Calculations on NaCr4N4 [No. 87] with r2SCAN meta-GGA yield a rigidity modulus of 61 GPa and a Young's modulus of elasticity of 155 GPa.